DFT results

We ran r2SCAN meta-GGA on the Sn_Sb defect in a sheet of ScGe2SbSe5 (1 in 4) (remark: doubtful) and found that its work function is 6.6 eV.

We ran r2SCAN meta-GGA on a sheet of WMo3Se2Te6 in Pm (2 layers) (remark: doubtful) and found that its work function is 4.9 eV.

When a (11-20) slab of In3NiPd in No. 156 (4.4 Å film) is calculated with GGA-PBE, the work function is 4.1 eV.

We ran GGA-PBEsol on a (001) slab of rutile osmium(IV) oxide (6.4 Å film) and found that its work function is 4.2 eV.